{"compound": "gallium(III) arsenide", "system": "Hf_Ga center, charge 0, spin 1/2, about D2 symmetry, nucleus: As with 3 Ga at 2.45 to 2.46 Å and 1 Hf at 2.58 Å, 2.58 Å from the atom with the most spin, mean of 4 alike", "method": "DD-PBE0 on HSE06 geometries", "remark": "the isotropic part lacks core polarization", "isotropic part of the ⁷⁵As hyperfine interaction [MHz]": -36.0, "⁷⁵As anisotropic HFCC (A∥ − A_iso)/2 [MHz]": 1.67}